With M06-SX, we obtain for S1 Se3 Sn1 Zn2 (Cm) a volume of 24.6 Å3/atom.